PBEsol on r2SCAN+rVV10 geometries predicts that a free-standing ZrO2 slab (parent phase: polar orthorhombic Pca21, orientation: (011), cation layers: 8) (polar axis [001], HCl-covered surfaces (3 HCl/38 Å² each)) (remark: not checked against measurements; it may have no barrier to the lower form; some molecules are loosely bound and turn easily; sensitive to the arrangement of H; only metastable) has a vacuum-level shift on going from the negatively to the positively polarised face of -1.06 eV.

PBEsol on r2SCAN+rVV10 geometries gives a free-standing Hf0.5Zr0.5O2 slab (parent phase: polar orthorhombic Pca21, orientation: (011), cation layers: 8) (polar axis c, Hf and Zr in alternate planes, at +3% biaxial strain, with 1 × (OH⁻ added on the positive face and H⁺ added on the negative face) per 40 Å² cell) (remark: not checked against measurements; sensitive to the arrangement of H) a vacuum-level shift on going from the negatively to the positively polarised face of 1.59 eV.

PBEsol on r2SCAN+rVV10 geometries gives a free-standing (101) film of 8 cation layers cut from polar orthorhombic (Pca21) HfO2 (polar axis c, with 1 NH3 taken up on each face per 36 Å² cell) (remark: not checked against measurements; it may have no barrier to the lower form; sensitive to the arrangement of H; only metastable) a vacuum-level shift on going from the negatively to the positively polarised face of -2.03 eV.

r2SCAN+rVV10 predicts that a free-standing (0001) film of 6 cation layers cut from wurtzite (P63mc) AlN (2×2 cell, with 4 × (NH2⁻ added on the positive face and H⁺ added on the negative face) per 33 Å² cell) (remark: not checked against measurements; unsure, as the film's gap is nearly or fully closed in r2SCAN+rVV10; sensitive to the arrangement of H) has a vacuum-level shift on going from the negatively to the positively polarised face of 2.48 eV.